Computed values

Task: estimate the DFT-r2SCAN result for the (010) surface of Nb3Pd [Cmmm].
Answer: work function Φ 4.3 eV

Task: estimate the r2SCAN+rVV10 result for the (001) AsTe5Zr4 surface [C2/m].
Answer: work function Φ 5.0 eV